one Cs atom on a free-standing h-BN sheet, one layer thick, with a 21.8° grain boundary built from 5-7 dislocation cores with N-N bonds by HSE06+rVV10 on r2SCAN+rVV10 geometries (remark: not checked against measurements; from below, a trap on the path costs more to leave) => penetration barrier from above, relative to the landing site 10.18 eV, activation energy for passing through the sheet from below, starting from the landing site 10.17 eV
one S atom on free-standing monolayer 1H-MoS2 with O in place of one S of the upper face by RPBE-D3(0) on r2SCAN+rVV10 geometries (remark: r2SCAN+rVV10 missed the one such barrier measured; bonds of the sheet break open; the guest pulls one of the sheet's atoms from its place; the atom probably desorbs more easily than it passes; changing places with one of the sheet's atoms may be far easier; partly strain, at r2SCAN+rVV10's lattice constant) => barrier to pass through the sheet from where it lands, from above 5.09 eV, bottom-to-top penetration barrier from the landing site 5.08 eV
Ca single atom on a free-standing 1H-TaS$_{2}$ monolayer with a single O-for-S substitution in the top S layer by rev-vdW-DF2 (remark: not checked against measurements) => penetration barrier from above, relative to the landing site 5.37 eV, activation energy for passing through the sheet from below, starting from the landing site 4.90 eV
one Cd atom on free-standing monolayer 1H-WS2 with two neighbouring S vacancies in the upper face by r2SCAN+rVV10 (remark: not checked against measurements; assumes that the spin changes freely) => penetration barrier from above, relative to the landing site 5.60 eV, activation energy for passing through the sheet from below, starting from the landing site 5.45 eV
Cd/1H-MoTe$_{2}$ monolayer with one upper-face Te monovacancy (one Cd atom, no substrate) by r2SCAN+rVV10 (remark: not checked against measurements; assumes that the spin changes freely) => penetration barrier from above, relative to the landing site 3.37 eV, activation energy for passing through the sheet from below, starting from the landing site 2.10 eV
one Zn atom on a free-standing 1H-MoTe$_{2}$ sheet with an isolated Mo vacancy by r2SCAN+rVV10 (remark: not checked against measurements; a trap on the path costs more to leave) => out-of-plane migration barrier through the layer from the landing site 0.41 eV
one Y atom on free-standing monolayer InSe with one Se vacancy in the upper face by HSE06+rVV10 on r2SCAN+rVV10 geometries (remark: not checked against measurements; may not be converged; a trap on the path costs more to leave; from below, a trap on the path costs more to leave) => penetration barrier from above, relative to the landing site 0.75 eV, activation energy for passing through the sheet from below, starting from the landing site 0.33 eV
one Si atom on free-standing graphene with a four-atom hole (one C and its three neighbours) by RPBE-D3(0) on r2SCAN+rVV10 geometries (remark: r2SCAN+rVV10 missed the one such barrier measured; bonds of the sheet break open; only between two bound sites, not for getting free; leaving the opening costs more; partly strain, at r2SCAN+rVV10's lattice constant) => sheet-crossing barrier E$_{b}$ referenced to the landing site 1.13 eV
Ca/GaS monolayer with one upper-face S monovacancy (one Ca atom, no substrate) by rev-vdW-DF2 on r2SCAN+rVV10 geometries (remark: not checked against measurements) => penetration barrier from above, relative to the landing site 1.92 eV, activation energy for passing through the sheet from below, starting from the landing site 1.95 eV
one Cr adatom on freestanding perfect 1H-MoS$_{2}$ monolayer with the in-plane lattice expanded by 2% biaxially by HSE06+rVV10 on r2SCAN+rVV10 geometries (remark: not checked against measurements; assumes that the spin changes freely) => out-of-plane migration barrier through the layer from the landing site 2.70 eV
one Pt adatom on freestanding perfect 1H-WSe$_{2}$ monolayer with the in-plane lattice expanded by 2% biaxially by rev-vdW-DF2 on r2SCAN+rVV10 geometries (remark: not checked against measurements; the top is a crossing of two electronic states) => out-of-plane migration barrier through the layer from the landing site 1.81 eV
one Cl atom on a suspended h-BN monolayer with a V_B whose 3 rim atoms are O-substituted by r2SCAN+rVV10 (remark: r2SCAN+rVV10 missed the one such barrier measured; bonds of the sheet break open; the atom probably desorbs more easily than it passes) => sheet-crossing barrier E$_{b}$ referenced to the landing site 3.47 eV